When cubic Zr4B3C [Pm-3m, cubic] is calculated with DFT-r2SCAN, the density is 5.933 g/cm³, the mean distance to the nearest neighbour is 2.428 Å, the lattice constant a is 4.857 Å and the mean distance from the Zr site to its 6 nearest neighbours is 2.428 Å.

We ran DFT-r2SCAN on Ge3Sn2SeTe4 [Cm] and found that its density is 5.944 g/cm³, its mean distance to the nearest neighbour is 2.815 Å, its lattice constant a is 7.879 Å, its lattice constant b is 4.255 Å, its lattice constant c is 17.52 Å and its β of the conventional cell is 96.28 °.

We ran HSE06+D3 on tetragonal C6H8FNTe2 [P4_1, tetragonal] and found that its density is 2.818 g/cm³, its mean distance to the nearest neighbour is 1.218 Å, its lattice constant a is 7.265 Å, its lattice constant c is 16.45 Å and its mean distance from the Te site to its 2 nearest neighbours is 2.151 Å.

When trigonal PbAs4Se7 [P-3m1, trigonal] is calculated with r2SCAN+rVV10, the density is 6.142 g/cm³, the mean distance to the nearest neighbour is 2.710 Å, the lattice constant a is 3.851 Å, the lattice constant c is 22.31 Å and the mean distance from the Pb site to its 6 nearest neighbours is 3.001 Å.

We ran r2SCAN+rVV10 on trigonal Re2SSeTe2 [P3m1, trigonal] and found that its density is 9.455 g/cm³ and its mean distance to the nearest neighbour is 2.533 Å.

We ran r2SCAN+D3(BJ) on As4S3 [R-3m] and found that its density is 4.397 g/cm³, its mean distance to the nearest neighbour is 2.511 Å, its lattice constant a is 3.609 Å, its lattice constant c is 39.76 Å and its mean distance from the S site to its first shell of neighbours is 2.576 Å. Experiment gives As4S3 (dimorphite I, Pnma) a density of 3.51 g/cm³.

We ran DFT-r2SCAN on trigonal Sr3HfTiMnO9 [P3m1, trigonal] and found that its density is 6.257 g/cm³, its mean distance to the nearest neighbour is 2.089 Å, its lattice constant a is 5.558 Å, its lattice constant c is 6.826 Å and its mean distance from the Sr site to its 12 nearest neighbours is 2.783 Å.

When rhombohedral Mg2LaTaO6 [R-3, rhombohedral] is calculated with DFT-HSE06, the density is 6.032 g/cm³, the mean distance to the nearest neighbour is 2.041 Å, the lattice constant a is 5.565 Å, the lattice constant c is 14.30 Å and the mean distance from the Mg site to its 6 nearest neighbours is 2.162 Å.